First-principles data

With MACE-MPA-0 (machine-learned potential), we obtain for MnFe4Pt5 (space group P2/m, monoclinic) (remark: not the ground state) a lowest optical phonon at the zone centre (negative if imaginary) of 71.30 cm⁻¹. Calculations on a two-dimensional crystal of HfS2 (hafnium(IV) sulfide) with GGA-PBE yield a lowest optical phonon at the zone centre (negative if imaginary) of 148.1 cm⁻¹. Calculations on CuPt-type InGaAs2 (-1.5% biaxial strain parallel to (0001)) with GGA-PBE yield a lowest optical phonon at the zone centre (negative if imaginary) of 47.40 cm⁻¹. With GGA-PBEsol, we obtain for CsAu3Se2 (space group P-3m1, trigonal) (-0.75% biaxial strain parallel to (10-10)) a lowest optical phonon at the zone centre (negative if imaginary) of 36.10 cm⁻¹, a mean electronic relative permittivity of 6.876 and a long-wavelength refractive index (mean over directions) of 2.622. With PET-MAD-S 1.6 (machine-learned potential), we obtain for LiCrRu2 (space group Fm-3m, cubic) (+1% biaxial strain parallel to (001)) a lowest optical phonon at the zone centre (negative if imaginary) of 143.7 cm⁻¹. Calculations on ZrN (zirconium(III) nitride) (space group P6_3/mmc, hexagonal) with DFT-LDA yield a lowest optical phonon at the zone centre (negative if imaginary) of 188.4 cm⁻¹. Calculations on InGaPAs (space group P3m1, trigonal) with PET-OMat-S (machine-learned potential) yield a lowest optical phonon at the zone centre (negative if imaginary) of 49.71 cm⁻¹. With BLYP, we obtain for antiperovskite Sc3BIn (space group Pm-3m) a lowest optical phonon at the zone centre (negative if imaginary) of 108.7 cm⁻¹. Calculations on TiYSc2O6 (space group R32, rhombohedral) with SevenNet-l3i5+D3(BJ) (machine-learned potential) yield a lowest optical phonon at the zone centre (negative if imaginary) of -220.5 cm⁻¹. With MACE-MPA-0 (machine-learned potential), we obtain for RuFe4 (space group Fmmm, orthorhombic) a lowest optical phonon at the zone centre (negative if imaginary) of -26.60 cm⁻¹. Calculations on a two-dimensional crystal of BAs (boron monoarsenide) with PBEsol+D3(BJ) yield a lowest optical phonon at the zone centre (negative if imaginary) of 191.6 cm⁻¹. Calculations on YScN2 (space group P4/mmm, tetragonal) with GGA-PBEsol (remark: doubtful) yield a lowest optical phonon at the zone centre (negative if imaginary) of -166.3 cm⁻¹.